Compound & Space group & Theory & Net magnetic moment [μB per atom] \\
\hline
Li5V3O8 (lithium vanadium oxide) & No. 12 & r2SCAN+U & 0.00 \\